{"formula": "amorphous oxide of In and Ga in the atomic ratio 1:1", "case": "Ga atom (neighbours O at 1.82, 1.85, 1.88 and 1.94 Å; nearest metal Ga at 2.94 Å; 4.19 Å from the defect) at interstitial H (charge 0; as H on metal; nearest metals Ga at 1.9 Å, Ga at 2.5 Å, In at 2.7 Å, Ga at 2.7 Å and In at 2.7 Å)", "xc": "LAK on r2SCAN geometries", "remark": "a learned potential made the glass; the isotropic part lacks core polarization; this form is never the stable one in HSE06", "isotropic ⁶⁹Ga hyperfine coupling [MHz]": 46.6, "principal ⁶⁹Ga hyperfine value (smallest in size) [MHz]": 43.2, "principal ⁶⁹Ga hyperfine value (middle in size) [MHz]": 43.4, "principal ⁶⁹Ga hyperfine value (largest in size) [MHz]": 53.1}
{"formula": "amorphous oxide of Ga and Zn in the atomic ratio 5:1", "case": "Ga atom (neighbours O at 1.84, 1.86, 1.87 and 1.89 Å; nearest metal Ga at 3.00 Å; 4.53 Å from the defect) at an O vacancy holding one H (charge 0; as H on metal; the missing O was bonded to 3 Ga; nearest metals Ga at 1.7 Å, Ga at 2.2 Å, Ga at 2.4 Å, Ga at 3.1 Å and Zn at 3.5 Å)", "xc": "LAK on r2SCAN geometries", "remark": "not checked against measurements; a learned potential made the glass; the isotropic part lacks core polarization; this form is never the stable one in HSE06", "isotropic ⁶⁹Ga hyperfine coupling [MHz]": 91.0, "principal ⁶⁹Ga hyperfine value (smallest in size) [MHz]": 87.0, "principal ⁶⁹Ga hyperfine value (middle in size) [MHz]": 88.0, "principal ⁶⁹Ga hyperfine value (largest in size) [MHz]": 98.0}
{"formula": "amorphous oxide of In and Ga in the atomic ratio 1:5", "case": "Ga atom (neighbours O at 1.84, 1.85, 1.86 and 1.87 Å; nearest metal Ga at 3.07 Å; 4.65 Å from the defect) at an O vacancy (charge +1; the missing O was bonded to 1 In and 2 Ga; nearest metals Ga at 1.5 Å, Ga at 2.0 Å, In at 2.5 Å, Ga at 3.3 Å and Ga at 3.6 Å)", "xc": "DFT (r2SCAN)", "remark": "not checked against measurements; a learned potential made the glass; this method's Ga and In couplings were 30 to 70% too small in two measured radicals; the isotropic part lacks core polarization; this form is never the stable one in HSE06", "isotropic ⁶⁹Ga hyperfine coupling [MHz]": 38.7, "principal ⁶⁹Ga hyperfine value (smallest in size) [MHz]": 37.3, "principal ⁶⁹Ga hyperfine value (middle in size) [MHz]": 37.7, "principal ⁶⁹Ga hyperfine value (largest in size) [MHz]": 41.1}
{"formula": "amorphous-phase Ga2O3", "case": "Ga atom (neighbours O at 1.84, 1.84, 1.85 and 1.85 Å; nearest metal Ga at 3.00 Å; 4.59 Å from the defect) at an O vacancy (charge +1; the missing O was bonded to 3 Ga; nearest metals Ga at 1.7 Å, Ga at 1.8 Å, Ga at 2.1 Å, Ga at 3.1 Å and Ga at 3.1 Å)", "xc": "HSE06 on r2SCAN geometries", "remark": "not checked against measurements; a learned potential made the glass; this method's Ga and In couplings were 30 to 70% too small in two measured radicals; the isotropic part lacks core polarization; this form is never the stable one in HSE06", "isotropic ⁶⁹Ga hyperfine coupling [MHz]": 116, "principal ⁶⁹Ga hyperfine value (smallest in size) [MHz]": 113, "principal ⁶⁹Ga hyperfine value (middle in size) [MHz]": 114, "principal ⁶⁹Ga hyperfine value (largest in size) [MHz]": 123}
{"formula": "amorphous In-Ga-Zn oxide (In:Ga:Zn = 1:3:6)", "case": "Ga atom (neighbours O at 1.78, 1.85, 1.89 and 1.89 Å; nearest metal Zn at 3.06 Å; 3.43 Å from the defect) at an O vacancy holding one H (charge 0; as H on metal; the missing O was bonded to 2 Ga and 2 Zn; nearest metals Zn at 1.8 Å, Zn at 2.2 Å, Ga at 2.7 Å, Ga at 3.1 Å and Ga at 3.4 Å)", "xc": "DFT (r2SCAN)", "remark": "not checked against measurements; a learned potential made the glass; this method's Ga and In couplings were 30 to 70% too small in two measured radicals; the isotropic part lacks core polarization; this form is never the stable one in HSE06", "isotropic ⁶⁹Ga hyperfine coupling [MHz]": 54.5, "principal ⁶⁹Ga hyperfine value (smallest in size) [MHz]": 52.2, "principal ⁶⁹Ga hyperfine value (middle in size) [MHz]": 52.9, "principal ⁶⁹Ga hyperfine value (largest in size) [MHz]": 58.4}
{"formula": "amorphous oxide of Ga and Zn in the atomic ratio 1:1", "case": "Ga atom (neighbours O at 1.79, 1.85 and 1.87 Å; nearest metal Ga at 2.60 Å; 1.61 Å from the defect) with the most spin in its sphere at an O vacancy (charge +1; the missing O was bonded to 3 Ga; nearest metals Ga at 1.6 Å, Ga at 1.9 Å, Ga at 2.7 Å, Zn at 3.2 Å and Zn at 3.2 Å)", "xc": "LAK on r2SCAN geometries", "remark": "not checked against measurements; a learned potential made the glass; the isotropic part lacks core polarization; this form is never the stable one in HSE06", "isotropic ⁶⁹Ga hyperfine coupling [MHz]": 966, "principal ⁶⁹Ga hyperfine value (smallest in size) [MHz]": 893, "principal ⁶⁹Ga hyperfine value (middle in size) [MHz]": 897, "principal ⁶⁹Ga hyperfine value (largest in size) [MHz]": 1107}
{"formula": "amorphous 5:1:6 indium-gallium-zinc oxide", "case": "Ga atom (neighbours O at 1.80, 1.82 and 1.86 Å; nearest metal Zn at 2.91 Å; 1.6 Å from the defect) with the most spin in its sphere at an O vacancy (charge +1; the missing O was bonded to 1 In, 1 Ga and 2 Zn; nearest metals Ga at 1.6 Å, In at 2.1 Å, Zn at 2.2 Å, Zn at 2.9 Å and Zn at 2.9 Å)", "xc": "DFT (r2SCAN)", "remark": "not checked against measurements; a learned potential made the glass; it may ionize in a larger cell; this method's Ga and In couplings were 30 to 70% too small in two measured radicals; the isotropic part lacks core polarization; this form is never the stable one in HSE06", "isotropic ⁶⁹Ga hyperfine coupling [MHz]": 731, "principal ⁶⁹Ga hyperfine value (smallest in size) [MHz]": 681, "principal ⁶⁹Ga hyperfine value (middle in size) [MHz]": 682, "principal ⁶⁹Ga hyperfine value (largest in size) [MHz]": 830}
{"formula": "low-density amorphous InGaZnO4 (4.75 g/cm³)", "case": "Ga atom (neighbours O at 1.82, 1.82 and 1.88 Å; nearest metal In at 3.14 Å; 1.74 Å from the defect) with the most spin in its sphere at an O vacancy (charge +1; the missing O was bonded to 2 In and 1 Ga; nearest metals Ga at 1.7 Å, In at 2.3 Å, In at 2.3 Å, Ga at 3.3 Å and Zn at 3.3 Å)", "xc": "DFT (r2SCAN)", "remark": "not checked against measurements; a learned potential made the glass; this method's Ga and In couplings were 30 to 70% too small in two measured radicals; the isotropic part lacks core polarization; this form is never the stable one in HSE06", "isotropic ⁶⁹Ga hyperfine coupling [MHz]": 1967, "principal ⁶⁹Ga hyperfine value (smallest in size) [MHz]": 1912, "principal ⁶⁹Ga hyperfine value (middle in size) [MHz]": 1914, "principal ⁶⁹Ga hyperfine value (largest in size) [MHz]": 2076}
{"formula": "amorphous 5:1:3 indium-gallium-zinc oxide", "case": "Ga atom (neighbours O at 1.82, 1.86 and 1.87 Å; nearest metal Zn at 2.63 Å; 1.84 Å from the defect) with the most spin in its sphere at an O vacancy (charge +1; the missing O was bonded to 2 In, 1 Ga and 1 Zn; nearest metals Ga at 1.8 Å, Zn at 2.0 Å, In at 2.5 Å, In at 3.0 Å and Ga at 3.5 Å)", "xc": "HSE06 on r2SCAN geometries", "remark": "not checked against measurements; a learned potential made the glass; this method's Ga and In couplings were 30 to 70% too small in two measured radicals; the isotropic part lacks core polarization; this form is never the stable one in HSE06", "isotropic ⁶⁹Ga hyperfine coupling [MHz]": 1403, "principal ⁶⁹Ga hyperfine value (smallest in size) [MHz]": 1324, "principal ⁶⁹Ga hyperfine value (middle in size) [MHz]": 1325, "principal ⁶⁹Ga hyperfine value (largest in size) [MHz]": 1558}
{"formula": "amorphous Ga-Zn oxide (Ga:Zn = 1:2)", "case": "Ga atom (neighbours O at 1.84, 1.84, 1.87 and 1.88 Å; nearest metal Ga at 3.02 Å; 2.66 Å from the defect) at interstitial H (charge 0; as H on metal; nearest metals Zn at 1.8 Å, Zn at 2.3 Å, Zn at 2.4 Å, Ga at 2.7 Å and Ga at 2.8 Å)", "xc": "LAK on r2SCAN geometries", "remark": "a learned potential made the glass; the structure isn't a minimum in HSE06; the isotropic part lacks core polarization; this form is never the stable one in HSE06", "isotropic ⁶⁹Ga hyperfine coupling [MHz]": -46.6, "principal ⁶⁹Ga hyperfine value (smallest in size) [MHz]": -45.1, "principal ⁶⁹Ga hyperfine value (middle in size) [MHz]": -46.1, "principal ⁶⁹Ga hyperfine value (largest in size) [MHz]": -48.6}
{"formula": "amorphous 2:3:1 indium-gallium-zinc oxide", "case": "Ga atom (neighbours O at 1.84, 1.87, 1.88 and 1.88 Å; nearest metal Ga at 3.23 Å; 4.31 Å from the defect) at an O vacancy holding one H (charge 0; as H on metal; the missing O was bonded to 2 In and 2 Ga; nearest metals In at 1.7 Å, Zn at 1.8 Å, Ga at 2.2 Å, Ga at 3.2 Å and Ga at 3.6 Å)", "xc": "HSE06 on r2SCAN geometries", "remark": "not checked against measurements; a learned potential made the glass; it may ionize in a larger cell; this method's Ga and In couplings were 30 to 70% too small in two measured radicals; the isotropic part lacks core polarization; this form is never the stable one in HSE06", "isotropic ⁶⁹Ga hyperfine coupling [MHz]": 97.0, "principal ⁶⁹Ga hyperfine value (smallest in size) [MHz]": 94.0, "principal ⁶⁹Ga hyperfine value (middle in size) [MHz]": 94.0, "principal ⁶⁹Ga hyperfine value (largest in size) [MHz]": 103}
{"formula": "amorphous 1:2:1 indium-gallium-zinc oxide", "case": "Ga atom (neighbours O at 1.85, 1.89, 2.06 and 2.08 Å; H at 1.69 Å; nearest metal Zn at 2.88 Å; 1.69 Å from the defect) at an O vacancy holding one H (charge 0; as H on metal; the missing O was bonded to 2 In, 1 Ga and 1 Zn; nearest metals In at 1.7 Å, Zn at 1.9 Å, Ga at 2.5 Å, In at 2.7 Å and Zn at 3.9 Å)", "xc": "LAK on r2SCAN geometries", "remark": "not checked against measurements; a learned potential made the glass; the isotropic part lacks core polarization; this form is never the stable one in HSE06", "isotropic ⁶⁹Ga hyperfine coupling [MHz]": 488, "principal ⁶⁹Ga hyperfine value (smallest in size) [MHz]": 465, "principal ⁶⁹Ga hyperfine value (middle in size) [MHz]": 468, "principal ⁶⁹Ga hyperfine value (largest in size) [MHz]": 530}
{"formula": "amorphous 1:1:4 indium-gallium-zinc oxide", "case": "Ga atom (neighbours O at 1.92, 1.94, 1.94 and 2.03 Å; nearest metal Zn at 2.80 Å; 1.77 Å from the defect) with the most spin in its sphere at an O vacancy (charge +1; the missing O was bonded to 1 In, 1 Ga and 2 Zn; nearest metals Ga at 1.8 Å, Zn at 2.2 Å, In at 2.5 Å, Zn at 2.6 Å and Zn at 3.2 Å)", "xc": "LAK on r2SCAN geometries", "remark": "not checked against measurements; a learned potential made the glass; the isotropic part lacks core polarization; this form is never the stable one in HSE06", "isotropic ⁶⁹Ga hyperfine coupling [MHz]": 1707, "principal ⁶⁹Ga hyperfine value (smallest in size) [MHz]": 1652, "principal ⁶⁹Ga hyperfine value (middle in size) [MHz]": 1654, "principal ⁶⁹Ga hyperfine value (largest in size) [MHz]": 1816}
{"formula": "amorphous oxide of Ga and Zn in the atomic ratio 2:1", "case": "Ga atom (neighbours O at 1.82, 1.84 and 1.85 Å; nearest metal Ga at 2.75 Å; 1.92 Å from the defect) with the most spin in its sphere at an O vacancy holding one H (charge 0; as H on metal; the missing O was bonded to 3 Ga; nearest metals Ga at 1.6 Å, Ga at 1.9 Å, Ga at 2.1 Å, Ga at 3.6 Å and Ga at 3.6 Å)", "xc": "HSE06 on r2SCAN geometries", "remark": "not checked against measurements; a learned potential made the glass; this method's Ga and In couplings were 30 to 70% too small in two measured radicals; the isotropic part lacks core polarization; this form is never the stable one in HSE06", "isotropic ⁶⁹Ga hyperfine coupling [MHz]": 1332, "principal ⁶⁹Ga hyperfine value (smallest in size) [MHz]": 1269, "principal ⁶⁹Ga hyperfine value (middle in size) [MHz]": 1270, "principal ⁶⁹Ga hyperfine value (largest in size) [MHz]": 1457}
{"formula": "amorphous 1:4:1 indium-gallium-zinc oxide", "case": "Ga atom (neighbours O at 1.85, 1.91, 1.92 and 2.03 Å; H at 1.87 Å; nearest metal Ga at 2.86 Å; 1.87 Å from the defect) at an O vacancy holding two H (charge +1; as H2; the missing O was bonded to 1 In and 2 Ga; nearest metals Ga at 2.1 Å, In at 2.5 Å, Ga at 2.6 Å, Ga at 2.9 Å and Ga at 3.4 Å)", "xc": "HSE06 on r2SCAN geometries", "remark": "not checked against measurements; a learned potential made the glass; this method's Ga and In couplings were 30 to 70% too small in two measured radicals; the isotropic part lacks core polarization; this form is never the stable one in HSE06", "isotropic ⁶⁹Ga hyperfine coupling [MHz]": 573, "principal ⁶⁹Ga hyperfine value (smallest in size) [MHz]": 531, "principal ⁶⁹Ga hyperfine value (middle in size) [MHz]": 535, "principal ⁶⁹Ga hyperfine value (largest in size) [MHz]": 654}
{"formula": "amorphous oxide of In and Ga in the atomic ratio 1:2", "case": "Ga atom (neighbours O at 1.86, 1.95, 2.04 and 2.20 Å; nearest metal In at 2.90 Å; 1.87 Å from the defect) with the most spin in its sphere at an O vacancy holding one H (charge 0; as H on metal; the missing O was bonded to 2 In and 1 Ga; nearest metals In at 1.8 Å, Ga at 1.9 Å, In at 2.4 Å, Ga at 3.2 Å and Ga at 3.3 Å)", "xc": "DFT (r2SCAN)", "remark": "not checked against measurements; a learned potential made the glass; it may ionize in a larger cell; this method's Ga and In couplings were 30 to 70% too small in two measured radicals; the isotropic part lacks core polarization; this form is never the stable one in HSE06", "isotropic ⁶⁹Ga hyperfine coupling [MHz]": 2587, "principal ⁶⁹Ga hyperfine value (smallest in size) [MHz]": 2534, "principal ⁶⁹Ga hyperfine value (middle in size) [MHz]": 2535, "principal ⁶⁹Ga hyperfine value (largest in size) [MHz]": 2692}
{"formula": "amorphous In-Ga-Zn oxide (In:Ga:Zn = 2:1:3)", "case": "Ga atom (neighbours O at 1.82, 1.83 and 1.91 Å; nearest metal Ga at 2.81 Å; 2.03 Å from the defect) with the most spin in its sphere at an O vacancy (charge +1; the missing O was bonded to 1 In, 1 Ga and 1 Zn; nearest metals Ga at 2.0 Å, Zn at 2.2 Å, In at 2.3 Å, In at 2.9 Å and Zn at 3.2 Å)", "xc": "DFT (r2SCAN)", "remark": "not checked against measurements; a learned potential made the glass; this method's Ga and In couplings were 30 to 70% too small in two measured radicals; the isotropic part lacks core polarization; this form is never the stable one in HSE06", "isotropic ⁶⁹Ga hyperfine coupling [MHz]": 1564, "principal ⁶⁹Ga hyperfine value (smallest in size) [MHz]": 1500, "principal ⁶⁹Ga hyperfine value (middle in size) [MHz]": 1503, "principal ⁶⁹Ga hyperfine value (largest in size) [MHz]": 1689}
{"formula": "amorphous 1:3:2 indium-gallium-zinc oxide", "case": "Ga atom (neighbours O at 1.83, 1.84, 1.90 and 1.91 Å; nearest metal Zn at 2.97 Å; 2.79 Å from the defect) at interstitial H (charge 0; as H on metal; nearest metals Zn at 1.8 Å, Ga at 1.9 Å, Ga at 2.8 Å, Ga at 2.8 Å and Zn at 3.1 Å)", "xc": "LAK on r2SCAN geometries", "remark": "a learned potential made the glass; the isotropic part lacks core polarization; this form is never the stable one in HSE06", "isotropic ⁶⁹Ga hyperfine coupling [MHz]": -53.2, "principal ⁶⁹Ga hyperfine value (smallest in size) [MHz]": -51.0, "principal ⁶⁹Ga hyperfine value (middle in size) [MHz]": -53.1, "principal ⁶⁹Ga hyperfine value (largest in size) [MHz]": -55.4}
{"formula": "amorphous 3:1:2 indium-gallium-zinc oxide", "case": "Ga atom (neighbours O at 1.84, 1.85, 1.86 and 2.03 Å; nearest metal Ga at 2.82 Å; 1.96 Å from the defect) at an O vacancy holding one H (charge 0; as H on metal; the missing O was bonded to 2 In, 1 Ga and 1 Zn; nearest metals Zn at 1.9 Å, Ga at 2.0 Å, In at 2.1 Å, In at 2.2 Å and Ga at 3.7 Å)", "xc": "LAK on r2SCAN geometries", "remark": "not checked against measurements; a learned potential made the glass; it may ionize in a larger cell; the isotropic part lacks core polarization; this form is never the stable one in HSE06", "isotropic ⁶⁹Ga hyperfine coupling [MHz]": 111, "principal ⁶⁹Ga hyperfine value (smallest in size) [MHz]": 98.0, "principal ⁶⁹Ga hyperfine value (middle in size) [MHz]": 100, "principal ⁶⁹Ga hyperfine value (largest in size) [MHz]": 134}